Ga₄Co₂La₃ in C2/m
functional: r2SCAN meta-GGA
elastic constant C11: 97.1 GPa
elastic constant C12: 58.8 GPa
elastic constant C13: 37.3 GPa
elastic constant C22: 137 GPa
elastic constant C23: 27.5 GPa
elastic constant C33: 106 GPa